Crystal & Symmetry & Case & Method & Bulk modulus B$_0$ [GPa] & lab value \\
\hline
trigonal Ga$_3$PAs$_2$ & P3m1 & - & PBE & 66 & - \\
monoclinic CPb$_3$ & Pm & - & PET-OMAD-S (machine-learned potential) & 20 & - \\
trigonal TaWC & P3m1 & - & PET-OMAD-S (machine-learned potential) & 274 & - \\
cubic ordered KBr$_{0.75}$Cl$_{0.25}$ & Im$\bar{3}$m & - & MACE-MPA-0 (machine-learned potential) & 13 & - \\
fcc Ir & Fm$\bar{3}$m & - & PBEsol & 391 & bulk modulus 360 GPa (fcc, powder, 298 K, XRD compression EoS fit) \\
cubic LiIn & Pm$\bar{3}$m & fixed LiPb cell & revPBE+D3(BJ) & 18 & unstrained LiIn (NaTl type, Fd-3m): bulk modulus 39 GPa \\
ZnO & F-43m & - & PBE+D3(BJ) & 136 & ZnO (wurtzite, P63mc): bulk modulus 142.4 GPa \\
tetragonal LiAu$_6$Cd & P4/mmm & - & SevenNet-0 (machine-learned potential) & 104 & - \\
trigonal ordered Cd$_{0.125}$Mg$_{0.875}$S$_{0.75}$Te$_{0.25}$ & P3m1 & - & PET-OMat-S (machine-learned potential) & 47 & - \\
orthorhombic LaPt$_2$GeSi & Pmm2 & - & PET-OMat-S (machine-learned potential) & 129 & - \\
cubic CoPtNi$_6$ & Fm$\bar{3}$m & - & PET-OMat-S (machine-learned potential) & 199 & - \\
trigonal ordered GaTe$_{0.75}$Se$_{0.25}$ & P$\bar{3}$m1 & P$\bar{3}$m1 configuration, 17% heteroatomic pairs & PBE+D3(BJ) & 27 & - \\
orthorhombic TiRu$_2$IrO$_8$ & Cmm2 & - & PET-OMat-S (machine-learned potential) & 239 & - \\
monoclinic CoIrRu$_2$CuAl$_5$ & Pm & - & SevenNet-0 (machine-learned potential) & 177 & - \\
monoclinic ZrNb$_5$C$_6$ & C2/m & - & MACE-MPA-0 (machine-learned potential) & 320 & - \\
hexagonal Ba$_2$Hf$_2$P$_3$Cl$_3$ & P$\bar{6}$m2 & - & PET-OMAD-S (machine-learned potential) & 32 & - \\
trigonal Ga$_3$P$_2$Sb & P3m1 & - & LDA & 73 & - \\
tetragonal ScNaInHg & P4/nmm & - & PET-OMat-S (machine-learned potential) & 45 & - \\
rhombohedral InScO$_3$ & R32 & - & PBE & 163 & - \\
rhombohedral ordered Mg$_{0.5}$Zn$_{0.5}$GeO$_3$ & R3 & - & r2SCAN+rVV10 & 195 & - \\
orthorhombic WSnSi & Cmcm & - & MACE-MPA-0 (machine-learned potential) & 168 & - \\
monoclinic ordered Ga$_{0.875}$Al$_{0.125}$Sb$_{0.375}$As$_{0.625}$ & Cm & - & MACE-MPA-0 (machine-learned potential) & 54 & - \\
cubic PdSe$_2$ & - & input geometry: Pbca & vdW-DF-C09 & 91 & - \\
tetragonal Ni$_3$Cd$_2$Ga & P4/mmm & - & PBE & 121 & - \\
simple cubic Ge & - & - & PBE & 68 & Ge (diamond, Fd-3m): bulk modulus 75 GPa (300 K) \\
trigonal Al$_6$N$_5$P & P3m1 & - & PET-OMAD-S (machine-learned potential) & 160 & - \\
orthorhombic Cs$_2$OsCl$_3$Br$_3$ & Fmm2 & - & MACE-MPA-0 (machine-learned potential) & 8 & - \\
tetragonal TaAs & I4$_1$md & - & LDA & 199 & - \\
B1 InN & - & - & LDA & 190 & bulk modulus 170 GPa (rocksalt) \\
monoclinic ordered TiSi$_{0.75}$Ge$_{0.25}$ & P2/m & - & PET-OMAD-S (machine-learned potential) & 127 & - \\
trigonal CdHgZnSe$_3$ & P3m1 & - & PET-MAD-S 1.6 (machine-learned potential) & 51 & - \\
hexagonal PbGe$_2$C & P$\bar{6}$m2 & - & PW91 & 58 & - \\